DFT results

According to hybrid DFT (HSE06), substitutional Ge on the Al site (GeAl) in alpha-aluminium oxide (R-3c, #167) (remark: some electrons of Ge_Al(-3) may be the host's own) has a (−1/−3) CTL above the VBM of 7.79 eV and a (−1/−3) CTL below the CBM of 0.31 eV.